## wurtzite CoO(0001) with 5.7 bridging OH per nm² (a model of cobalt's native oxide), reaction O-H* + Ru(tmm)(CO)3 → O-Ru(CO)3(tmm·H)* (Ru(tmm)(CO)3 = tricarbonyl(trimethylenemethane)ruthenium) at a full inhibitor layer of acetylacetone (enol) (bound by Hacac + OH* → C5H7O2* + H2O; 2.8 per nm²), 1.40 nm² cell, gas at 10 Pa
transition-state theory on rev-vdW-DF2//r²SCAN+rVV10 results
remark: not checked against measurements; from a constrained structure, not a true saddle; other bonds change too; this method nearly closes the oxide's gap; with estimated vibrations
log10 of the net rate per site in s⁻¹, ignoring competing reactions (150 °C): -25.9
log10 of the net rate per site in s⁻¹, ignoring competing reactions (250 °C): -21.1
log10 of the net rate per site in s⁻¹, ignoring competing reactions (350 °C): -17.8

## amorphous SiO$_{2}$ with an OH density of 4.1 per nm², holding the product of O-H* + MoOCl$_{4}$ → O-MoOCl$_{3}$* + HCl, reaction MoOCl3* + H2 → MoHCl3(OH)*, 1.45 nm² cell, gas at 10 Pa
transition-state theory on HSE06-D3(BJ)//r²SCAN+rVV10 results
remark: not checked against measurements; one patch of a glass that a learned potential made; the product can fall back, so it assumes a further step that takes 1 s; the slab has a lower form; with estimated vibrations
log10 of the net rate per site in s⁻¹, ignoring competing reactions (150 °C): -24.0
log10 of the net rate per site in s⁻¹, ignoring competing reactions (250 °C): -21.3
log10 of the net rate per site in s⁻¹, ignoring competing reactions (350 °C): -19.7
log10 of the net rate per site in s⁻¹, ignoring competing reactions (450 °C): -18.6

## clean Mo(110), reaction Mo(NMe2)4 → C8H23MoN4* + H* (by C-H scission; Mo(NMe2)4 = tetrakis(dimethylamido)molybdenum) at a full inhibitor layer of aniline (bound by aniline → C6H6N* + ½ H2; 2.6 per nm²), less one molecule per cell,, 1.54 nm² cell, gas at 10 Pa
transition-state theory on r²SCAN+rVV10 results
remark: not checked against measurements; assumes that the H is carried off; its electronic state is in doubt; with estimated vibrations
log10 of the net rate per site in s⁻¹, ignoring competing reactions (150 °C): 0.1
log10 of the net rate per site in s⁻¹, ignoring competing reactions (250 °C): -0.9
log10 of the net rate per site in s⁻¹, ignoring competing reactions (350 °C): -1.6

## Cu$_{2}$O(100) with 5.6 bridging OH per 100 Å² (model for the native oxide on copper), reaction Hf(MeCp)2Me(OMe) → Hf(MeCp)2(OMe)* + Me* (Hf(MeCp)2Me(OMe) = methoxo(methyl)bis(methylcyclopentadienyl)hafnium), 1.43 nm² cell, gas at 10 Pa
transition-state theory on optB88-vdW//r²SCAN+rVV10 results
remark: r2SCAN+rVV10 missed its lab check on sticking probabilities; the product can fall back, so it assumes a further step that takes 1 s; with estimated vibrations
log10 of the net rate per site in s⁻¹, ignoring competing reactions (150 °C): -4.7
log10 of the net rate per site in s⁻¹, ignoring competing reactions (250 °C): -4.7
log10 of the net rate per site in s⁻¹, ignoring competing reactions (350 °C): -5.4
log10 of the net rate per site in s⁻¹, ignoring competing reactions (450 °C): -7.0

## pristine (100) surface of TiN, reaction Mo(PhEt)2 → Mo(PhEt)* + PhEt* (Mo(PhEt)2 = bis(ethylbenzene)molybdenum) at a full inhibitor layer of bis(dimethylamino)dimethylsilane (bound by SiMe2(NMe2)2 → SiC4H12N* + C2H6N*; 1.1 per nm²), 1.78 nm² cell, gas at 10 Pa
transition-state theory on rev-vdW-DF2//r²SCAN+rVV10 results
remark: not checked against measurements; a structure isn't fully relaxed; from a constrained structure, not a true saddle; the final products' energy is unknown; with estimated vibrations
log10 of the net rate per site in s⁻¹, ignoring competing reactions (150 °C): -49.3
log10 of the net rate per site in s⁻¹, ignoring competing reactions (250 °C): -40.3
log10 of the net rate per site in s⁻¹, ignoring competing reactions (350 °C): -34.1

## amorphous Si3N4 with 4.3 NH2 and 4.3 NH per nm², reaction [C11H19O2]* + Ru(tmm)(CO)3 → [C11H19O2]Ru(tmm)(CO)2* + CO (Ru(tmm)(CO)3 = tricarbonyl(trimethylenemethane)ruthenium) at a full inhibitor layer of 2,2,6,6-tetramethyl-3,5-heptanedione (enol) (bound by Hthd + NH2* → C11H19O2* + NH3; 1.7 per nm²), less one molecule per cell,, 1.16 nm² cell, gas at 10 Pa
transition-state theory on ωB97M-V//r²SCAN+rVV10 results
remark: not checked against measurements; an unconfirmed saddle; its edge-sharing tetrahedra may be unusually reactive; one patch of a glass that a learned potential made; the reference layer relaxed to a lower form; the slab has a lower form; with estimated vibrations
log10 of the net rate per site in s⁻¹, ignoring competing reactions (150 °C): -16.4
log10 of the net rate per site in s⁻¹, ignoring competing reactions (250 °C): -13.3
log10 of the net rate per site in s⁻¹, ignoring competing reactions (350 °C): -11.2

## clean Ru(0001), reaction Ru(dmbd)(CO)3 → Ru(dmbd)(CO)2* + CO* (Ru(dmbd)(CO)3 = tricarbonyl(2,3-dimethylbutadiene)ruthenium) at a full inhibitor layer of ethanol (bound by EtOH → C2H5O* + ½ H2; 5.7 per nm²), 1.57 nm² cell, gas at 10 Pa
transition-state theory on rev-vdW-DF2//r²SCAN+rVV10 results
remark: not checked against measurements; from a constrained structure, not a true saddle; the inhibitors move aside, over an unknown barrier; the top may be a constrained point on the way into the layer; with estimated vibrations
log10 of the net rate per site in s⁻¹, ignoring competing reactions (150 °C): -16.4
log10 of the net rate per site in s⁻¹, ignoring competing reactions (250 °C): -13.7
log10 of the net rate per site in s⁻¹, ignoring competing reactions (350 °C): -11.9

## amorphous Al$_{2}$O$_{3}$ with 7.2 OH per 100 Å² of surface, reaction O-H* + MoCl5 → O-MoCl4* + HCl at a full inhibitor layer of acetic acid (bound by AcOH + OH* → C2H3O2* + H2O; 5.4 per nm²), 1.11 nm² cell, gas at 10 Pa
transition-state theory on optB88-vdW//r²SCAN+rVV10 results
remark: not checked against measurements; a higher saddle may lie on the way; a product has no bond to the surface, and might desorb; a surface atom is drawn up, over an unknown barrier; an unconfirmed saddle; one patch of a glass that a learned potential made; other bonds change too; the reference layer relaxed to a lower form; the slab has a lower form; with estimated vibrations
log10 of the net rate per site in s⁻¹, ignoring competing reactions (250 °C): -17.4
log10 of the net rate per site in s⁻¹, ignoring competing reactions (400 °C): -14.1
log10 of the net rate per site in s⁻¹, ignoring competing reactions (550 °C): -11.9

## Si(100)-(2×1) with two H per dimer, one on each dimer atom, reaction SiHCl3 → SiHCl2* + Cl* (opening one of the surface's Si-Si bonds), 1.18 nm² cell, gas at 10 Pa
transition-state theory on r²SCAN+rVV10 results
remark: this method missed its lab check on sticking probabilities; a lower path may exist; with estimated vibrations
log10 of the net rate per site in s⁻¹, ignoring competing reactions (150 °C): -26.1
log10 of the net rate per site in s⁻¹, ignoring competing reactions (250 °C): -21.0
log10 of the net rate per site in s⁻¹, ignoring competing reactions (350 °C): -17.5
log10 of the net rate per site in s⁻¹, ignoring competing reactions (450 °C): -15.0

## amorphous TiO$_{2}$ with 4.1 OH per 100 Å² of surface, reaction C4H12NOSi* + H* → C4H13NOSi at a full inhibitor layer of bis(dimethylamino)dimethylsilane (bound by SiMe2(NMe2)2 + H* → SiC4H12N* + C2H7N; 2.0 per nm²), 1.46 nm² cell
transition-state theory on rev-vdW-DF2//r²SCAN+rVV10 results
remark: r2SCAN+rVV10 missed its lab check on layers' densities and losses; a higher saddle may lie on the way; one patch of a glass that a learned potential made; the loss may only thin the layer
log10 of the net rate per site in s⁻¹, ignoring competing reactions (150 °C): 3.2
log10 of the net rate per site in s⁻¹, ignoring competing reactions (250 °C): 4.9
log10 of the net rate per site in s⁻¹, ignoring competing reactions (350 °C): 6.0
log10 of the net rate per site in s⁻¹, ignoring competing reactions (450 °C): 6.9

## amorphous Ta$_{2}$O$_{5}$ with 4.7 OH per 100 Å² of surface, reaction O-[C3H9Si]* + Hf(NMe2)4 → O-Hf(NMe2)3* + [C3H9Si]NMe2 (Hf(NMe2)4 = tetrakis(dimethylamido)hafnium) at a full inhibitor layer of (dimethylamino)trimethylsilane (bound by SiMe3(NMe2) + H* → SiC3H9* + C2H7N; 3.9 per nm²), 1.27 nm² cell, gas at 10 Pa
transition-state theory on rev-vdW-DF2//r²SCAN+rVV10 results
remark: not checked against measurements; from a constrained structure, not a true saddle; one patch of a glass that a learned potential made; the final products' energy is unknown; the slab has a lower form; with estimated vibrations
log10 of the net rate per site in s⁻¹, ignoring competing reactions (150 °C): -42.4
log10 of the net rate per site in s⁻¹, ignoring competing reactions (250 °C): -35.6
log10 of the net rate per site in s⁻¹, ignoring competing reactions (350 °C): -31.0

## amorphous WO3 with 4.1 OH per nm² (a model of tungsten's native oxide), reaction O-H* + Hf(MeCp)2Me2 → O-Hf(MeCp)2Me* + CH4 (Hf(MeCp)2Me2 = dimethylbis(methylcyclopentadienyl)hafnium), 1.46 nm² cell, gas at 10 Pa
transition-state theory on rev-vdW-DF2//r²SCAN+rVV10 results
remark: this method missed its lab check on sticking probabilities; one patch of a glass that a learned potential made
log10 of the net rate per site in s⁻¹, ignoring competing reactions (150 °C): 4.1
log10 of the net rate per site in s⁻¹, ignoring competing reactions (250 °C): 3.6
log10 of the net rate per site in s⁻¹, ignoring competing reactions (350 °C): 2.8
log10 of the net rate per site in s⁻¹, ignoring competing reactions (450 °C): 2.2

## amorphous HfO2 with 6.7 OH per nm², reaction SiMe3(NMe2) → SiMe3* + NMe2* (with further changes of bonds; SiMe3(NMe2) = (dimethylamino)trimethylsilane), 1.19 nm² cell, gas at 10 Pa
transition-state theory on rev-vdW-DF2//r²SCAN+rVV10 results
remark: this method missed its lab check on sticking probabilities; one patch of a glass that a learned potential made; other bonds change too; the product can fall back, so it assumes a further step that takes 1 s; with estimated vibrations
log10 of the net rate per site in s⁻¹, ignoring competing reactions (150 °C): -11.7
log10 of the net rate per site in s⁻¹, ignoring competing reactions (250 °C): -10.1
log10 of the net rate per site in s⁻¹, ignoring competing reactions (350 °C): -9.1
log10 of the net rate per site in s⁻¹, ignoring competing reactions (450 °C): -9.3

## bare Cu(111), reaction Ru(EtCp)2 → Ru(EtCp)* + EtCp* (Ru(EtCp)2 = bis(ethylcyclopentadienyl)ruthenium) at a full inhibitor layer of methanesulfonic acid (bound by MeSO3H → CH3SO3* + ½ H2; 5.4 per nm²), less one molecule per cell,, 1.48 nm² cell, gas at 10 Pa
transition-state theory on optB88-vdW//r²SCAN+rVV10 results
remark: not checked against measurements; a surface atom is drawn up, over an unknown barrier; from a constrained structure, not a true saddle; the final products' energy is unknown; the inhibitors move aside, over an unknown barrier; the reference layer relaxed to a lower form; with estimated vibrations
log10 of the net rate per site in s⁻¹, ignoring competing reactions (150 °C): -18.6
log10 of the net rate per site in s⁻¹, ignoring competing reactions (250 °C): -15.1
log10 of the net rate per site in s⁻¹, ignoring competing reactions (350 °C): -12.8

## m-ZrO$_{2}$($\bar{1}$11) hydroxylated with 4.5 bridging OH nm⁻², reaction [C4H8O]H* + Ru(EtCp)2 → [C4H8O]Ru(EtCp)* + EtCpH (Ru(EtCp)2 = bis(ethylcyclopentadienyl)ruthenium) at a full inhibitor layer of butanal (bound by butanal + H* → C4H9O*; 3.0 per nm²), 1.33 nm² cell, gas at 10 Pa
transition-state theory on r²SCAN+rVV10 results
remark: not checked against measurements; from a constrained structure, not a true saddle; the separated products may be too high; with estimated vibrations
log10 of the net rate per site in s⁻¹, ignoring competing reactions (150 °C): -17.9
log10 of the net rate per site in s⁻¹, ignoring competing reactions (250 °C): -14.8
log10 of the net rate per site in s⁻¹, ignoring competing reactions (350 °C): -12.7

## Cl/Si$_{0.5}$Ge$_{0.5}$(100)-(2×1) (two Cl per dimer, one on each atom), reaction SiH2Cl2 → SiH2Cl* + Cl* (opening one of the surface's Si-Ge bonds), 1.22 nm² cell, gas at 10 Pa
transition-state theory on rev-vdW-DF2//r²SCAN+rVV10 results
remark: this method missed its lab check on sticking probabilities; a lower path may exist; one random arrangement of the alloy; the product can fall back, so it assumes a further step that takes 1 s; with estimated vibrations
log10 of the net rate per site in s⁻¹, ignoring competing reactions (150 °C): -27.0
log10 of the net rate per site in s⁻¹, ignoring competing reactions (250 °C): -24.3
log10 of the net rate per site in s⁻¹, ignoring competing reactions (350 °C): -22.5
log10 of the net rate per site in s⁻¹, ignoring competing reactions (450 °C): -21.2

## bare W(110), reaction MoCp2H2 → MoH(C5H5)2* + H* (MoCp2H2 = bis(cyclopentadienyl)dihydridomolybdenum) at a full inhibitor layer of acetic acid (bound by AcOH → C2H3O2* + ½ H2; 7.4 per nm²), 1.48 nm² cell, gas at 10 Pa
transition-state theory on rev-vdW-DF2//r²SCAN+rVV10 results
remark: not checked against measurements; from a constrained structure, not a true saddle; the final products' energy is unknown; the inhibitors move aside, over an unknown barrier; with estimated vibrations
log10 of the net rate per site in s⁻¹, ignoring competing reactions (150 °C): -61.4
log10 of the net rate per site in s⁻¹, ignoring competing reactions (250 °C): -49.9
log10 of the net rate per site in s⁻¹, ignoring competing reactions (350 °C): -42.0